tetragonal AgPN₂ (I4̄2d), at 12 GPa by LDA -> volume per atom 10.1 Å3/atom
tetragonal Au₂InZn₃ (P4̄m2) by PBEsol -> unscreened plasma energy in the basal plane 8.204 eV, unscreened plasma frequency along c 7.521 eV, mean ρ0 × λ over crystal directions 9.314 10⁻¹⁶ Ω m², in-plane ρλ product 8.918 10⁻¹⁶ Ω m², c-axis resistivity scaling figure of merit (ρ0λ) 10.22 10⁻¹⁶ Ω m², Hill-averaged shear modulus GH 4.27 GPa